formula	space group	system	functional	remark	result
TiSi2Se6	P-31m, trigonal	-	MACE-MPA-0 (machine-learned potential)	without LO-TO splitting	highest-frequency Γ mode without LO–TO splitting 261 cm-1
SrLa2O4	Cmcm, orthorhombic	-	PBEsol	-	V/N 17.0 Å^3/atom
BaMnNiSb2	F222, orthorhombic	-	vdW-DF-cx	-	DOS within ~0.4 eV of E_F 0.668 states/eV per atom; spin polarization around the Fermi energy -6.26 %; max. atomic spin moment m_s 3.212 μ_B
MgCdSi2P4	I-4, tetragonal	+2.4% (001) biaxial strain, out-of-plane dimension fixed	PBEsol	-	minimum optical phonon frequency ω_min at the Γ point (imaginary modes negative) 87.42 cm-1